First-principles data

Formula	Symmetry	Functional	Magnetic moment per atom [μB per atom]
Nb$_6$LiC$_5$O$_2$	R-3m	r2SCAN	0.00
SrCdSn2O6	R3	HSE06	0.00
Zn4W4Mo3N14	P-6m2	r2SCAN	0.00
Re$_2$Sc$_3$GeB$_2$	I4cm	r2SCAN	0.00
Ba2Te	Pnma	r2SCAN	0.00
CsHf$_3$Bi$_4$Sb (cesium hafnium bismuth antimonide)	P3m1	r2SCAN	0.00
MgO2	Pa-3	HSE06	0.00
MgVN$_2$ (magnesium vanadium nitride)	P2/c	r2SCAN	0.00
Ba$_2$CaSc$_2$S$_6$ (barium calcium scandium sulfide)	C2/c	r2SCAN	0.00
ordered Hf$_{0.5}$Ti$_{1.5}$NbSb	Pmm2	PBEsol	0.00
Ni$_2$F$_5$ (nickel fluoride)	C2/c	r2SCAN+U	0.00
Ba$_2$BiAlS$_5$ (barium bismuth aluminum sulfide)	Pnma	r2SCAN	0.00
ZrW$_2$O$_8$ (zirconium tungsten oxide)	P-3m1	r2SCAN	0.00
CaAgBiTe$_3$ (calcium silver bismuth telluride)	P3m1	r2SCAN+rVV10	0.00
ordered CsInTe$_{0.5}$S$_{1.5}$	C2/c	r2SCAN+rVV10	0.00
Y$_5$Si$_3$N$_9$	Cmce	r2SCAN	0.00